Simulation summary

alpha-quartz SiO2 (P3221), F on O's site next to a vacancy of O, charge 0, spin 1/2, about C1 symmetry, nucleus: Si with 3 O at 1.62 to 1.63 Å and 1 Si at 2.40 Å, 2.4 Å from the atom with the most spin by PBEsol on HSE06 geometries → spin density integrated over the atom's Voronoi cell 0.110 electrons
P42/nmc tetragonal HfO₂, Mg on 3.12% of cation sites, compensating O vacancies on 1.56% of O sites, ε_xx = ε_yy = 0% referred to the polar phase's (111) plane, this phase's own lowest-energy orientation, one SQS realization, Hf₃₁MgO₆₃ by r²SCAN (remark: not checked against measurements; the tetragonal cell is distorted, and is tetragonal only on average) → direction-averaged optical permittivity 4.64
orthorhombic Hf₀.₇₅Zr₀.₂₅O₂ (space group Pbca, antipolar), σ = 0, single SQS configuration, Hf₂₄Zr₈O₆₄ by r2SCAN+rVV10 → effective coordination number of hafnium 6.9, average bond distance of Hf to its bonded neighbors 2.135 Å, effective coordination number of zirconium 6.8, average bond distance of Zr to its bonded neighbors 2.147 Å, effective coordination number of oxygen 3.5, average bond distance of O to its bonded neighbors 2.136 Å
Si(100)-(2×1), with one Cl on each dimer atom, O atom (bonded to Ru; one of 2 alike) of intact adsorbed RuO4, coverage 0.85 per nm² by PBEsol ΔSCF on r2SCAN+rVV10 geometries (remark: its lab check passed, but had no case like this; at best metastable, as a reacted form is lower; a bond of the surface opens; less sure, as electrons probably drifted into a level that the hole pulls down) → O 1s core ionization energy (relative to the vacuum level of the surface with no adsorbate, calibrated using one experimental peak) 536.54 eV
initial intermediate in the rupture of the Si-N bond of SiF₃-N(SiH₃)₂, a molecular model of silicon nitride, by the HF₂⁻ anion in water, 3 further explicit waters, etchant at 1 mol/L, associative path; at this point: adduct by B3LYP-D4/C-PCM → distance between the central Si and the leaving N 1.732 Å
plasma-free ALD of Mo metal on Mo(110) by successive pulses of MoCl₅, HI and H₂, doses: 10 Pa for 2 s then 100 Pa for 10 s then 100 Pa for 10 s, with 5 s purges by a mean-field microkinetic model on rev-vdW-DF2 (worse than guessing on published processes) (remark: this model missed its lab check; by-products leave only because the model's crowding weakens their binding; self-limited growth) → net Mo GPC at 300 °C 0.27 atoms/nm², net Mo GPC at 400 °C 0.59 atoms/nm²
an adatom of C on free-standing monolayer h-BN by HSE06 (remark: a charge is only barely stable) → ground-state charge for electron chemical potential at midgap 0.00 e, highest stable charge state 1 e, lower limit of the stable charge-state range -2 e
amorphous oxide of In and Zn in the atomic ratio 1:2, 11 O atoms (those within 4 Å of the defect) at an O vacancy (charge +2; the missing O was bonded to 4 In; nearest metals In at 2.4 Å, In at 2.4 Å, In at 2.5 Å, In at 2.7 Å and Zn at 3.0 Å) by r²SCAN (remark: not checked against measurements; a learned potential made the glass; the structure isn't a minimum in HSE06; without the cell's charged background, about 0.2 eV higher per unit of positive charge) → average O 1s XPS binding-energy shift (initial-state approximation, referenced to the same atoms without the defect) 0.03 eV
amorphous phase of In-Ga-Zn-O with 4:2:3 cation stoichiometry, O atom (bonded to 4 In; to 3 In and 1 Zn without the defect; 3.96 Å from the defect) at an O vacancy holding two H (charge +2; as one H on metal and a hydroxyl; the missing O was bonded to 2 In and 2 Ga; nearest metals Ga at 1.8 Å, Ga at 2.2 Å, In at 2.4 Å, In at 2.5 Å and Zn at 3.5 Å) by r²SCAN (remark: not checked against measurements; a learned potential made the glass; without the cell's charged background, about 0.2 eV higher per unit of positive charge; with the core hole its sign may differ) → initial-state O 1s binding energy relative to the average for oxygen in the defect-free film 0.00 eV, initial-state chemical shift of the O 1s XPS binding energy from the same atom's defect-free value 0.34 eV
aqueous reaction between the HF₂⁻ anion and SiH(SiH₃)₂-H (a cluster analogue of silicon) that breaks the Si–H bond, 4 additional explicit water molecules, 1 M etchant, associative mechanism by ωB97M-V/SMD//B3LYP-D4 (remark: this method missed its lab check) → electronic energy change on forming the reactant complex from the isolated reactants -20.0 kJ mol⁻¹, electronic energy of the first transition state (Si-F bond formation) relative to the separated reactants 20.0 kJ mol⁻¹, electronic energy change on forming the intermediate adduct from the isolated reactants 13.3 kJ mol⁻¹, ΔE_el(TS2, Si–H cleavage + H transfer) vs. separated reactants 27.2 kJ mol⁻¹, electronic energy of the product complex relative to the isolated reactants -72.8 kJ mol⁻¹
HF-assisted hydrolysis of the Ge–Ge bond in the germanium cluster model GeH₂(GeH₃)-GeH₃ in aqueous solution, direct mechanism with no adduct intermediate, 3 additional explicit waters, etchant concentration 1 mol/L by LC-ωPBE-D3(BJ)/SMD//B3LYP-D4 (remark: this method missed its lab check; ωB97M-V's barriers for Ge and SiGe are far above those from measured etch rates) → Δ‡G at 25 °C (greatest increase from the reactants or any preceding local minimum) 177.1 kJ mol⁻¹, log10 of the reaction rate per bond in 1/s from the Eyring equation at 25 °C with 1 M etchant -18.2
La-doped wurtzite Al₀.₇₅Sc₀.₂₅N with La on 2.08% of cation sites, single-domain, fully relaxed Al₃₅Sc₁₂LaN₄₈ supercell, one special quasi-random structure by LDA (remark: not checked against measurements) → C11 312 GPa, C12 151 GPa, C13 133 GPa, C33 233 GPa, C44 95 GPa
IrO₂ (P4₂/mnm), aluminum diffusion by exchange with a vacancy, substitutional on the Ir site, paired with V_Ir by r²SCAN (remark: not checked against measurements; activation energies built on it missed their lab check) → energy barrier for migration parallel to [001] 4.80 eV, upper limit on the migration energy for diffusion in all three dimensions 4.93 eV
the gas-phase protolysis Al(CH3)2Cl + HCl → Al(CH3)Cl2 + CH4 by CCSD(T)//ωB97X-D3(BJ) → 298 K reaction enthalpy -158.0 kJ mol⁻¹
bond-breaking step that turns adsorbed AlCl₂F into adsorbed AlCl₂ plus fluorine adatom on Al/Co-terminated CoAl(110) by harmonic transition-state theory on rev-vdW-DF2 (remark: this method missed its lab check on barriers; no saddle was found on the path) → log₁₀ of the forward rate constant k_f (s⁻¹) at 200 °C 7.2, log₁₀ of the forward rate constant k_f (s⁻¹) at 300 °C 8.4, log₁₀ of the forward rate constant k_f (s⁻¹) at 400 °C 9.3, base-10 logarithm of the per-site reverse rate constant in s⁻¹ at 300 °C and unit coverages 13.1, log10 of the reactive sticking coefficient at 300 °C 0.0
gaseous Ti2(C6H15NSi)2(NMe2)4 in the saturated vapor over solid Ti2(C6H15NSi)2(NMe2)4 (C6H15NSi has SMILES CC(C)(C)[Si](C)(C)[N-2]), P21/c molecular crystal with 2 formula units in the primitive unit cell by PBE0-D4//rev-vdW-DF2 (remark: the same calculation in rev-vdW-DF2 missed its lab check on differences between like compounds; melting and decomposition are ignored; this method overstates metal-organics' vapor pressures, on average over tenfold) → mole fraction x at the 1 Torr vapor-pressure temperature 1